Simulation summary

I6Na2RbTl3 (C2/m, monoclinic); r2SCAN+rVV10; electric field gradient Vzz at Rb -1.86 ×10²¹ V/m²; EFG asymmetry parameter η at the Rb site 0.99; magnitude of e²qQ/h at the Rb site 6.01 MHz; highest nuclear quadrupole resonance frequency of rubidium 3.46 MHz; electric field gradient Vzz at Na -0.29 ×10²¹ V/m²; EFG asymmetry parameter η at the Na site 0.28
ClCuGaI3 (P1, triclinic); r2SCAN+rVV10; electric field gradient Vzz at Cu -0.73 ×10²¹ V/m²; EFG asymmetry parameter η at the Cu site 0.43; magnitude of e²qQ/h at the Cu site 3.88 MHz; highest nuclear quadrupole resonance frequency of copper 2.00 MHz; electric field gradient Vzz at Ga -0.38 ×10²¹ V/m²; EFG asymmetry parameter η at the Ga site 0.80
Br2Cl4K2Tc (C2/m, monoclinic); r2SCAN+rVV10; electric field gradient Vzz at Cl 13.9 ×10²¹ V/m²; EFG asymmetry parameter η at the Cl site 0.01; magnitude of e²qQ/h at the Cl site 27.5 MHz; highest nuclear quadrupole resonance frequency of chlorine 13.7 MHz
Cu2GePdS4 (I-42m, tetragonal); r²SCAN; electric field gradient Vzz at Cu -0.51 ×10²¹ V/m²; EFG asymmetry parameter η at the Cu site 0.00; magnitude of e²qQ/h at the Cu site 2.72 MHz; highest nuclear quadrupole resonance frequency of copper 1.36 MHz; electric field gradient Vzz at Ge -0.68 ×10²¹ V/m²; EFG asymmetry parameter η at the Ge site 0.00